DFT results

Q: What does r²SCAN+rVV10 give for O9P2Si2 (P1)?
A: The volume is 13 Å³/atom.